Ge$_3$(PO$_4$)F$_3$ (P1) by r2SCAN meta-GGA => elastic tensor component C$_{45}$ 5.4 GPa, elastic tensor component C$_{46}$ 2.9 GPa, elastic tensor component C$_{56}$ 1.0 GPa
SrAu$_2$Sb (Cmcm) by r2SCAN meta-GGA => Au 5d PDOS per atom integrated over occupied states 9.8, occupied Au 5d band centre relative to E$_F$ -4.28 eV, Sb 5s PDOS per atom integrated over occupied states 1.8, occupied Sb 5s band centre relative to E$_F$ -9.26 eV, Sb 5p PDOS per atom integrated over occupied states 4.0, occupied Sb 5p band centre relative to E$_F$ -2.86 eV
Sc$_2$RuCu (P4/mmm) by r2SCAN meta-GGA => bulk modulus K 115 GPa
Pu$_3$TeBr$_7$ (P3m1) by r2SCAN+rVV10 => formation enthalpy -1.8 eV per atom